DFT results

gaseous V(OH)(OEt)3, name: triethoxo(hydroxo)vanadium; ωB97X-D3(BJ); stockholder (Hirshfeld) charge on V 0.56 e; q_Hirshfeld(OH) -0.18 e; least positive Hirshfeld charge on one ethoxo ligand -0.15 e; most positive Hirshfeld charge on one ethoxo ligand -0.12 e; integrated spin density on the V atom (Hirshfeld partitioning) 0.93; Hirshfeld spin density on the hydroxide ligand 0.03